Simulation summary

* monoclinic ZrO2, S incorporated on the O sublattice (S_O), q = 0, 3-coordinate O site, point group C1: PBEsol at r2SCAN's lattice mean separation of the defect's sulfur atom from 2 neighbouring zirconium atoms 2.405 Å